DFT results

Compound; Symmetry; System; Method; Result
Cr3C2N; P-62m; (30-31) surface, NM calculation; r2SCAN meta-GGA; surface energy γ 3.82 J/m^2
Tc3OsN2; P63/mmc; (0001) surface; r2SCAN meta-GGA; surface energy γ 1.83 J/m^2
RuN3F2; P-1; -; r2SCAN+rVV10; "mass per unit volume 3.38 g/cc; signed distance to the hull of all other phases (positive above) -62 meV per atom; cohesive energy 4.72 eV/atom"
chalcopyrite cadmium tin phosphide; I-42d; (110) surface; r2SCAN meta-GGA; surface energy γ 0.70 J/m^2